Calculated properties

Calculations on P on the C site (P(C)) in CV2 (P-3m1) (site fraction 1/9) with HISS yield a N(E) within ~0.4 eV of EF of 0.350 states/eV per atom.
With DFT (PBEsol), we obtain for Ti4C3Sb (P63/mmc) a N(E) within ~0.4 eV of EF of 0.401 states/eV per atom.